Zn11YGe in C2/m, monoclinic | r2SCAN | stiffness matrix element C44 62.7 GPa | stiffness matrix element C55 45.7 GPa | stiffness matrix element C66 36.5 GPa | stiffness matrix element C15 -3.0 GPa | stiffness matrix element C25 5.4 GPa | stiffness matrix element C35 -7.0 GPa
C24H30Cd2N2O10 in P-1 | r²SCAN+rVV10 | stiffness matrix element C24 -4.0 GPa | stiffness matrix element C25 -0.1 GPa | stiffness matrix element C26 -2.6 GPa | stiffness matrix element C34 -4.5 GPa | stiffness matrix element C35 -6.3 GPa | stiffness matrix element C36 3.0 GPa
Sc2Te3 in Immm, orthorhombic | r²SCAN+rVV10 | stiffness matrix element C44 19.9 GPa | stiffness matrix element C55 32.8 GPa | stiffness matrix element C66 24.9 GPa
ordered PbZr0.75Ti0.25O3 in Pm, monoclinic | r2SCAN | stiffness matrix element C11 152 GPa | stiffness matrix element C12 98.4 GPa | stiffness matrix element C13 110 GPa | stiffness matrix element C22 242 GPa | stiffness matrix element C23 77.4 GPa | stiffness matrix element C33 187 GPa